{"compound": "Ba2Ir2Sn2N", "space_group": "C2/m", "method": "DFT (r2SCAN)", "shear modulus [GPa]": 24.1, "Young's modulus of elasticity [GPa]": 63.4, "Poisson's ratio": 0.31, "mass density [g/cm³]": 8.38, "K [GPa]": 54.3, "elastic anisotropy index Aᵁ": 0.45}
{"compound": "La3Pt5Al6", "space_group": "Pmmn", "method": "DFT (r2SCAN)", "occupation n_5d per La atom": 2.3, "occupied La 5d band centre relative to EF [eV]": -2.88, "occupation n_4f per La atom": 0.2, "occupied La 4f band centre relative to EF [eV]": -2.20, "occupation n_5d per Pt atom": 9.0, "occupied Pt 5d band centre relative to EF [eV]": -3.76}